Calculated properties

r²SCAN with semicore states predicts that an O atom (bonded to 1 In, 1 Ga and 1 Zn at 1.86 to 2.06 Å) in amorphous InGaZnO4 (cooled at 270 K/ps) (defect-free, quenched sample 7) (remark: such values missed their lab check; a learned potential made the glass) has a ¹⁷O QCC (C_Q) of 3.46 MHz.

transition-state theory on optB88-vdW//r²SCAN+rVV10 predicts that the reaction O-H* + Si(OH)(OtBu)3 → O-Si(OH)(OtBu)2* + tBuOH (Si(OH)(OtBu)3 = tris(tert-butoxy)(hydroxy)silane) on amorphous SiO2 with 4.1 OH/nm² (1.45 nm² supercell, gas pressure 10 Pa) (remark: r2SCAN+rVV10 missed its lab check on sticking probabilities; one patch of a glass that a learned potential made; the slab has a lower form; with estimated vibrations) has a log10 of the rate constant from the adsorbed state in s⁻¹ at 250 °C of -2.9.

rev-vdW-DF2 predicts that the H-transfer step from adsorbed CH3C(C)C(C)CH3 to the Ru(10-11) surface, CH3C(C)C(C)CH3* → CH3C(C)C(C)CH2* + H* (remark: this method missed its lab check) has an energy barrier for the surface reaction from the adsorbed initial state of 0.85 eV.

CCSD(T)//PBE0-D3(BJ) predicts that the gas-phase reaction GaMe2(NHiPr) → GaMe2(NH2) + propene (remark: not checked against measurements) has a ΔH‡_298K for a single step of 298.6 kJ mol⁻¹.

HSE06 predicts that V_O near the a-Al2O3/a-In3GaZn2O8 interface (at a depth of 2.3 Å in amorphous In3GaZn2O8 from interface 1, with 2 Ga and 1 Zn nearest neighbors) (remark: one site in one model; one charge is only metastable; includes a wider rearrangement of the stack; not converged with the cell's size; a lower structure may be missing; this method missed its lab check) has a (+2/+1) charge transition level above the a-In3GaZn2O8 VBM of 3.58 eV, a (+2/+1) charge transition level below the CBM of amorphous In3GaZn2O8 of -1.31 eV, a (+2/+1) charge transition level above the a-Al2O3 VBM of 3.42 eV and a (+2/+1) charge transition level below the CBM of amorphous Al2O3 of 2.02 eV.

r2SCAN gives diffusion of interstitial bromine in α-Al2O3 (R-3c, #167) (path: the lowest for long-range travel, charge -1) (remark: not checked against measurements) an E_m of 1.60 eV, a migration volume ΔV_m = ∂E_m/∂P of -2.5 Å^3, a biaxial strain sensitivity of the activation energy for migration, (001) plane, tension positive of 23 meV/%, a (∂E_m/∂ε)_min over orientations, uniaxial stress along [100], tension positive of -15 meV/% and a largest (most positive) strain coefficient of the migration energy among orientations, under uniaxial tension along [100] of 41 meV/%.

r²SCAN+rVV10 gives one Ru atom on free-standing monolayer 1H-MoTe2 with two Te vacancies, one in each face and as close as they can be (remark: this method missed its lab check) an E_ads at the most favorable site, referenced to the isolated atom, positive for binding of 5.41 eV, an E_TS (through-sheet penetration, free atom = 0) of -4.97 eV, a ΔE at the most stable site vs. bulk Ru of 1.26 eV, an energy relative to bulk Ru at the transition state for passing through of 1.70 eV, a ΔE at the most stable site, relative to an adatom on the defect-free sheet of -2.71 eV and an energy of the penetration transition state referenced to the adatom on the pristine sheet of -2.27 eV.

HSE06 on r²SCAN+rVV10 geometries gives the 180° domain wall parallel to (10-10) in InN (wurtzite, P6_3mc) (IDB* zigzag inversion domain boundary, +4% biaxial strain perpendicular to the c axis) (remark: not checked against measurements) a domain-wall energy of 158.1 mJ/m² and a domain-wall motion barrier per unit wall area of 227.2 mJ/m².

CCSD(T)//ωB97X-D3(BJ) predicts that the dissociative attachment of a free electron to SiF2Cl2 (gas phase, products SiF2Cl⁻ and Cl) (remark: not checked against measurements) has a thermodynamic threshold (T = 0 K) of 2.32 eV.

LDA predicts that (Ga, Ta) co-doped rutile TiO2 with 1 Ga and 1 Ta on Ti sites in 8 formula units (lowest-energy ordering found, stress-free Cm structure, ideal rutile setting with a ≤ b, clamped single-domain response at 0 K) (remark: the same calculation in r2SCAN+rVV10 missed its lab check; the cell is polar, so this may be a frozen ferroelectric's response; undoped rutile TiO2 comes out much too soft) has a mean static relative permittivity of 121, a static dielectric tensor component ε_aa of 131, a b-axis static dielectric constant of 131 and an ε_c(0) of 101.

DD-RSH-CAM predicts that an antimony-for-lanthanum substitution (SbLa) in A-type La2O3 (remark: r2SCAN misplaces the host's 4f levels; the host's gap may be too wide) has a (2+/0) level relative to the valence band maximum of 3.28 eV and a (2+/0) level's depth below the conduction band minimum of 3.00 eV.

r²SCAN with semicore states gives a Ga atom (bonded to 5 O at 1.83 to 2.11 Å) in amorphous In-Ga-Zn oxide (In:Ga:Zn = 10:1:1) (defect-free, quenched sample 2) (remark: such values missed their lab check; a learned potential made the glass) a ⁷¹Ga C_Q of 17.5 MHz.

rev-vdW-DF2 predicts that Al-terminated γ-TiAl(110) with one Ti atom replaced by In at a depth of 1.3 Å (indexed on the four-atom unit cell) (remark: this method missed its lab check on pure metals) has a reaction energy of In-for-Ti substitution by InH3 gas, with 3/2 H2(g) and solid Ti as by-products of -1.83 eV and an energy of segregation from the corresponding site 4.2 Å deep to this site (negative if favorable) of -0.68 eV.

r²SCAN+rVV10//rev-vdW-DF2 gives Al(CH3)* dissociation into Al* and CH3* on Mo(321) (remark: this method puts whole depositions too far uphill) a ΔE_r (each adsorbed species calculated separately) of -0.50 eV.

RPBE predicts that diffusion of the interstitial C along the Σ3 (112)[1-10] symmetric tilt grain boundary in CsCl-type NiAl (remark: not checked against measurements) has a segregation energy referenced to the identical defect in bulk NiAl (negative values favor segregation) of -0.97 eV.

r²SCAN molecular dynamics gives the recoil ejection of GeH from the surface of hydrogen-terminated Si0.5Ge0.5 (100) in the 2×1 reconstruction with singly capped dimer atoms (kick along the outward normal to the group GeH as a whole, which has 1 Ge-Ge and 2 Ge-Si bonds to the surface and whose Ge lies 1.46 Å below the highest atom, 1.22 nm² cell at 0 K, one trajectory after a recoil of 9.53 eV) an E_k of GeH normal to the surface (t = 10.32 fs) of 8.67 eV, an E_k of GeH normal to the surface (t = 21.69 fs) of 6.73 eV, an E_k of GeH normal to the surface (t = 35.46 fs) of 4.57 eV, an E_k of GeH normal to the surface (t = 50.18 fs) of 3.43 eV, an E_k of GeH normal to the surface (t = 68.05 fs) of 2.56 eV and an E_k of GeH normal to the surface (t = 88.24 fs) of 1.92 eV.

r2SCAN gives C on N's site next to C on Si's site in β-Si3N4 (P63/m) (charge -3, C1 symmetry, local vibrational mode: the 2nd highest of 2 found about its light atoms, in a phonon gap) (remark: further local modes may be missing; may lie within the host's longitudinal optical band) a vibration angle from the c-axis for the other defect C atom of 24 deg.

PW6B95-D3(BJ)//ωB97X-D3(BJ) gives the gas-phase reaction Hf(CH3O)3Cp + Si(OH)(NH2)3 → Hf(OSi(NH2)3)(CH3O)2Cp + CH3OH (second reactant: a molecular model of a silanol on nitride; surface modeled: silicon nitride) (remark: not checked against measurements; the saddle lies below the separated products) an activation enthalpy ΔH‡ at 298 K for the singlet pathway from isolated reactants of -27.9 kJ mol⁻¹.

transition-state theory on optB88-vdW//r²SCAN+rVV10 (no better than guessing on published processes) gives the initial uptake of tricarbonyl(1,3-cyclohexadiene)ruthenium after the inhibitor pyridine (100 Pa; a layer with a one-molecule gap in each cell wherever it stays) on clean TiN(100) vs. amorphous Si3N4 (4.3 NH2/nm², 4.3 NH/nm²) (P_prec = 10 Pa) (remark: r2SCAN+rVV10 missed its lab check on sticking probabilities; first steps on ideal surfaces, not a film's selectivity; one patch of a glass that a learned potential made; the limits are for a further step that takes 1 s or no time; the slab has a lower form; this approach missed its lab check on selectivity; uptake on TiN(100) may be too low) a log₁₀ of uptake rate on TiN(100) over Si3N4 (lower limit, 150 °C) of -6.5, a log₁₀ of uptake rate on TiN(100) over Si3N4 (lower limit, 250 °C) of -8.1, a log₁₀ of uptake rate on TiN(100) over Si3N4 (lower limit, 350 °C) of -9.1, an upper end of the estimated range of log10 of the TiN(100)-to-Si3N4 uptake rate ratio at 150 °C of -4.6, an upper end of the estimated range of log10 of the TiN(100)-to-Si3N4 uptake rate ratio at 250 °C of -4.1 and an upper end of the estimated range of log10 of the TiN(100)-to-Si3N4 uptake rate ratio at 350 °C of -3.8.

transition-state theory on rev-vdW-DF2//r²SCAN+rVV10 predicts that the etch step CH2F2(g) → CH2 (on 1 N) + 2 F (each on 1 Al) (CH2F2 breaking its C-F bond) on pristine AlN(10-10) (periodic slab with a lateral area of 0.93 nm²) (remark: not checked against measurements) has a log10 of the rate of passage through the TS in s⁻¹ per free site from the gas-phase reactant at 1 Torr and 250 °C of 2.1, a log10 of the rate of passage through the TS in s⁻¹ per free site from the gas-phase reactant at 1 Torr and 600 °C of 2.1, a common logarithm of the rate coefficient in s⁻¹ for crossing the barrier from the adsorbed state at 25 °C of 0.9, a common logarithm of the rate coefficient in s⁻¹ for crossing the barrier from the adsorbed state at 250 °C of 6.0 and a common logarithm of the rate coefficient in s⁻¹ for crossing the barrier from the adsorbed state at 600 °C of 8.8.

HISS predicts that fluorine substituting for oxygen in amorphous indium gallium zinc oxide (In:Ga:Zn = 5:1:3) (O site, original bond lengths 2.10 Å (Zn) and 2.10, 2.12, 2.33 Å (In), Fermi energy at the CBM, relative to ½F2 and ½O2) (remark: a learned potential made the glass; not checked against measurements; one site in one model; the ion has left its site, so it's more like an interstitial near a neutral vacancy) has a formation energy in charge state -1 of 0.25 eV.

scalar-relativistic LDA predicts that an isolated pair of neutral Zn and Ru atoms (lowest electronic state found, relative to the separate atoms) (remark: not checked against measurements) has a potential energy of interaction with the atoms 0.3 Å apart of 8336.3 eV, a potential energy of interaction with the atoms 0.35 Å apart of 5598.8 eV, a potential energy of interaction with the atoms 0.4 Å apart of 3872.4 eV, a potential energy of interaction with the atoms 0.45 Å apart of 2775.3 eV, a potential energy of interaction with the atoms 0.5 Å apart of 2036.5 eV and a potential energy of interaction with the atoms 0.6 Å apart of 1063.2 eV.

r²SCAN + T-matrix and Boltzmann transport gives an arsenic-for-boron substitution (AsB) in c-BP (defect charge +2, conc. 1E20 cm-3, temp. 300 K, relaxation-time approx., w/o free-carrier scattering) (remark: this method missed its lab check on dopants that give free carriers) a phonon frequency at 50% cumulative lattice thermal conductivity of 3.5 THz and a phonon MFP at 50% thermal conductivity accumulation of 380 nm.

RPBE gives pseudomorphic Fe on V(110) (remark: the same calculation in r2SCAN+rVV10 missed its lab check on wetting) a film growth energy per atom for ML 1 with unstrained bulk metal as the reference (negative sign = wetting) of -0.16 eV, a ΔE per atom for adding monolayer 2 from unstrained bulk metal of 0.01 eV, a ΔE per atom for adding monolayer 3 from unstrained bulk metal of 0.06 eV, a change in surface energy on adding the first monolayer, relative to the bulk metal of -0.39 J/m2, a binding energy per atom of the first monolayer relative to free atoms (positive = bound) of 4.43 eV and a subsurface burial energy of the first monolayer, per atom (negative if burial is favored) of 0.12 eV.